Simulation summary

With DD-PBE0 on HSE06 geometries, we obtain for cadmium replacing indium (Cd_In) in bixbyite In2O3 (charge 0, spin 1/2, on the In site with 6 O at a mean 2.19 Å, about C2 symmetry, nucleus: In with 6 O at 2.13 to 2.20 Å, 4.14 Å from the atom with the most spin, mean of 2 alike) a quadrupole coupling eQVzz/h of ¹¹⁵In of 153 MHz and a net spin on the atom (in its Voronoi cell) of -0.001 electrons.